First-principles data

According to r2SCAN meta-GGA, ErRh3Si2 in Imma has a resistivity–mean free path product along the worst axis of 70.9 ×10⁻¹⁶ Ω m².